Computed values

We ran DFT-HSE06 on a missing Ga atom next to substitutional O on the As site in zinc-blende gallium(III) arsenide (charge -1, spin 1/2, about Cs symmetry, nucleus: As with 4 Ga at 2.45 to 2.50 Å, 4.17 Å from the atom with the most spin, mean of 2 alike) (remark: the isotropic part lacks core polarization; in a test radical the isotropic part was over 25% off the all-electron value) and found that its Fermi contact hyperfine constant of ⁷⁵As is 19.8 MHz and its ⁷⁵As anisotropic hyperfine constant b (A∥ = a + 2b) is 15.6 MHz.

We ran ωB97M-V//r2SCAN+rVV10 on F$_{2}$ on the hydroxylated (0001) surface of hexagonal La$_{2}$O$_{3}$ carrying 10.0 OH groups per nm² (coverage 0.83 per nm², reacted: split into 2 × F (on La), 1 F-F bond opened) (remark: not checked against measurements; one of several forms of this termination; the surface is metastable, as it has a lower form) and found that its energy change on reactive adsorption of the gas-phase molecule (negative if exothermic) is -5.91 eV.

We ran DFT-r2SCAN on the 90° Lomer dislocation in aluminium phosphide in F-43m, #216 (Burgers vector 1/2⟨110⟩, line along ⟨110⟩, glide plane (001), core structure: 5/7 ring, dipole array with cores 19 Å apart) (remark: not checked against measurements; the crystal between the cell's cores is strongly sheared) and found that its minimum Al-P bond length in the P core is 2.27 Å, its d$_{max}$(Al–P) at the P core is 2.54 Å and its d_P-P (P core) is 2.24 Å.

When the removal of one surface atom as RuCl4(g) on Cl-adsorbed Ru(0001) (θ = 5.3 Cl/nm², initially adsorbate-free surface) (0.76 nm² cell) is calculated with r2SCAN+rVV10 (remark: not checked against measurements; an upper bound), the ΔE$_{removal}$ at the most favorable site found, with any ligands drawn from the surface is 11.10 eV.